DFT results

| formula | case | functional | remark | result |
|---|---|---|---|---|
| polar orthorhombic ZrO$_{2}$ (space group Pca2_1) with 3.12% of the cations replaced by Ca and 6.25% by Ta | 0 GPa, Zr$_{29}$Ta$_{2}$CaO$_{64}$ quasirandom supercell, single configuration | r²SCAN+rVV10 | - | volume per cation site 33.85 Å3; average anion off-centring along the polar direction, relative to the fluorite sites 0.289 Å |
| polar orthorhombic Hf$_{0.5}$Zr$_{0.5}$O$_{2}$ (space group 29) with cation-site Al at 6.25% and compensating O vacancies on 1.56% of the O sublattice | Hf$_{15}$Zr$_{15}$Al$_{2}$O$_{63}$ SQS (one configuration), (111) film strained biaxially by +1%, collective polarization reversal with role reversal of polar and spacer layers | r²SCAN+rVV10 | the band's highest image may be no saddle; another path to the same state is lower | V/N$_{cation}$ at the transition state 34.84 Å3; calculated band gap (at the transition state) 4.02 eV |
| Pca2₁ HfO$_{2}$ with 6.25% Ce on the cation sites | Hf$_{30}$Ce$_{2}$O$_{64}$ SQS (one configuration), (111) film strained biaxially by +3%, collective polarization reversal with role reversal of polar and spacer layers | r²SCAN+rVV10 | - | V/N$_{cation}$ at the transition state 36.05 Å3; calculated band gap (at the transition state) 2.41 eV |
| Ge-substituted Pbca HfO$_{2}$ (antipolar orthorhombic), Ge/(all cations) = 18.8% | 0 GPa, Hf$_{26}$Ge$_{6}$O$_{64}$ quasirandom supercell, single configuration | r²SCAN+rVV10 | - | volume per cation site 32.17 Å3 |
| wurtzite-structure GaN with 18.8% cation-site occupancy by zirconium and 6.25% charge-compensating metal-site vacancies | no applied stress, one quasirandom Ga$_{36}$Zr$_{9}$N$_{48}$ supercell, lowest-energy route found for polarity inversion of 48 f.u., path unconstrained | r²SCAN+rVV10 | - | V/N$_{cation}$ at the transition state 24.56 Å3; c/a ratio at the transition state 1.608; calculated band gap (at the transition state) 1.97 eV |
| Zr-doped polar orthorhombic (Pca2_1) HfO$_{2}$ with Zr on 75% of cation sites, the dopants filling adjacent cation planes normal to the polar phase's c axis in turn | crossing pathway (O through the cation planes, via Pbcm), uniform ferroelectric switching in a Zr$_{24}$Hf$_{8}$O$_{64}$ supercell at zero stress | r²SCAN+rVV10 | - | V/N$_{cation}$ at the transition state 32.82 Å3; calculated band gap (at the transition state) 4.58 eV |
| polar orthorhombic (Pca21) HfO2 with Lu on 12.5% of the cation sites and Ta on 12.5% of the cation sites | stress-free, one quasi-random Hf24Lu4Ta4O64 cell | r²SCAN+rVV10 | - | volume per cation site 33.24 Å3; average anion off-centring along the polar direction, relative to the fluorite sites 0.286 Å |
| wurtzite Al0.75Sc0.25N with Y on 16.7% of the cation sites | stress-free, one quasi-random Al28Sc12Y8N48 cell, lowest unconstrained path found for polarization reversal in 48 formula units | r²SCAN+rVV10 | - | V/N$_{cation}$ at the transition state 24.78 Å3; c/a ratio at the transition state 1.487; calculated band gap (at the transition state) 3.02 eV |
| Si-substituted Pbca ZrO$_{2}$ (antipolar orthorhombic), Si/(all cations) = 6.25% | in-plane cell vectors of the polar phase's (001) plane scaled by +2% biaxial strain, own orientation of lowest energy, one special quasi-random Zr$_{30}$Si$_{2}$O$_{64}$ cell | r²SCAN+rVV10 | - | volume per cation site 34.39 Å3; half the trace of the in-plane stress tensor (tensile positive) 7.3 GPa |
| layered hexagonal polymorph of AlN (kept unbuckled) with zinc on 12.5% of the metal sites and 4.17% of the nitrogen sites vacant for charge balance | 0 GPa, Al$_{42}$Zn$_{6}$N$_{46}$ quasirandom supercell, single configuration | r²SCAN+rVV10 | - | volume per cation site 19.85 Å3; ratio of lattice constants c/a 1.256 |
| layered hexagonal polymorph of Al$_{0.75}$Sc$_{0.25}$N (kept unbuckled) with zinc on 18.8% of the metal sites and 6.25% of the nitrogen sites vacant for charge balance | 0 GPa, Al$_{27}$Sc$_{12}$Zn$_{9}$N$_{45}$ quasirandom supercell, single configuration | r²SCAN+rVV10 | - | volume per cation site 21.91 Å3; ratio of lattice constants c/a 1.245 |
| (Zn, Hf)-codoped w-GaN with Zn on 16.7% and Hf on 16.7% of cation sites | (0001) layer biaxially strained by 0%, one Ga$_{32}$Zn$_{8}$Hf$_{8}$N$_{48}$ quasirandom cell, no configurational averaging | r²SCAN+rVV10 | - | volume per cation site 23.97 Å3; ratio of lattice constants c/a 1.600; mean wurtzite internal parameter u 0.3814; half the trace of the in-plane stress tensor (tensile positive) 0.0 GPa |
| zincblende AlN with 8.33% Cr cation substitution | 0 GPa, Al$_{44}$Cr$_{4}$N$_{48}$ quasirandom supercell, single configuration | r²SCAN+rVV10 | - | volume per cation site 20.98 Å3; net spin moment per supercell from a spin-parallel start 12 μ_B |
| tetragonal (P42/nmc) ZrO2 with Sc on 3.12% of the cation sites and Ta on 3.12% of the cation sites | stress-free, one quasi-random Zr30ScTaO64 cell | r²SCAN+rVV10 | - | volume per cation site 33.50 Å3 |
| gadolinium-doped wurtzite AlN (33.3% of cation sites) | (0001) epitaxial film, -1% biaxial strain, alloy modeled by one Al$_{32}$Gd$_{16}$N$_{48}$ SQS, polarization reversal of 48 formula units along the lowest path found without constraints | r²SCAN+rVV10 | 4f levels left out | V/N$_{cation}$ at the transition state 25.42 Å3; c/a ratio at the transition state 1.610; calculated band gap (at the transition state) 2.93 eV |
| rock-salt Al$_{0.67}$Sc$_{0.33}$N with 6.25% of the cations replaced by Mg and 2.08% of the N atoms removed for charge neutrality | 0 GPa, Al$_{29}$Sc$_{16}$Mg$_{3}$N$_{47}$ quasirandom supercell, single configuration | r²SCAN+rVV10 | - | volume per cation site 18.98 Å3 |
| polar orthorhombic HfO$_{2}$ (space group 29) with cation-site Ca at 3.12% and compensating O vacancies on 1.56% of the O sublattice | no applied stress, one quasirandom Hf$_{31}$CaO$_{63}$ supercell, lowest-energy route found for polarity inversion of 32 f.u., path unconstrained | r²SCAN+rVV10 | - | V/N$_{cation}$ at the transition state 33.03 Å3; calculated band gap (at the transition state) 4.19 eV |
| nonpolar orthorhombic Pbcn HfO$_{2}$ co-doped with 6.25% Sc on the cation sublattice and 3.12% F on the anion sublattice | 0 GPa, Hf$_{30}$Sc$_{2}$O$_{62}$F$_{2}$ quasirandom supercell, single configuration | r²SCAN+rVV10 | - | volume per cation site 36.45 Å3 |
| wurtzite ZnO with Cd on 8.33% of the cation sites | stress-free, one quasi-random Zn44Cd4O48 cell, lowest unconstrained path found for polarization reversal in 48 formula units | r²SCAN+rVV10 | - | V/N$_{cation}$ at the transition state 24.54 Å3; c/a ratio at the transition state 1.600; calculated band gap (at the transition state) 1.04 eV |
| w-ZnO containing uncompensated V_O at 4.17% of the O sites | Zn$_{48}$O$_{46}$ cell relaxed to zero stress, P reversal in 48 f.u., lowest-energy path obtained with no constraints imposed | r²SCAN+rVV10 | - | V/N$_{cation}$ at the transition state 23.35 Å3; c/a ratio at the transition state 1.597; calculated band gap (at the transition state) 1.96 eV |
| t-ZrO$_{2}$ (P42/nmc) | 0% biaxial strain relative to the polar phase's (001) plane, lowest-energy orientation for this phase | r²SCAN+rVV10 | - | volume per cation site 33.87 Å3; half the trace of the in-plane stress tensor (tensile positive) 1.2 GPa |
| Ce-substituted Pbca ZrO$_{2}$ (antipolar orthorhombic), Ce/(all cations) = 6.25% | in-plane cell vectors of the polar phase's (111) plane scaled by -1% biaxial strain, own orientation of lowest energy, one special quasi-random Zr$_{30}$Ce$_{2}$O$_{64}$ cell | r²SCAN+rVV10 | - | volume per cation site 33.81 Å3; half the trace of the in-plane stress tensor (tensile positive) -3.2 GPa |
| scandium-doped wurtzite GaN (50% of cation sites) | (0001) film with ε$_{xx}$ = ε$_{yy}$ = -2% in the film plane, one Ga$_{24}$Sc$_{24}$N$_{48}$ SQS supercell, all dipoles reversed together via the layered hexagonal structure | r²SCAN+rVV10 | - | V/N$_{cation}$ at the transition state 22.96 Å3; c/a ratio at the transition state 1.455; calculated band gap (at the transition state) 1.93 eV |
| ZrO$_{2}$ + 3.12 at.% Cd (cation basis), orthorhombic Pbca, antipolar, with 1.56% of O sites empty to balance the dopant charge | 0 GPa, Zr$_{31}$CdO$_{63}$ quasirandom supercell, single configuration | r²SCAN+rVV10 | - | volume per cation site 33.79 Å3 |